Simulation summary

crystalline InGaZnO₄ (R3m) containing 7.7×10²⁰ cm⁻³ of substitutional La on 6.25% of the Zn positions, crystal with Ga and Zn in separate layers, periodic array of neutral dopants, at the undoped r2SCAN lattice, site symmetry 3m; DFT-r2SCAN (remark: not checked against measurements); average bond length around La 2.250 Å; length of the shortest bond to lanthanum 2.210 Å; maximum nearest-neighbour distance of La 2.263 Å; displacement of the La atom from its ideal lattice site 0.10 Å; average nearest-neighbor distance of the replaced atom in the undoped crystal 1.987 Å